formula	space group	theory	DOS within ~0.4 eV of E_F [states/eV per atom]
TiAu3	Fmmm	WC	0.726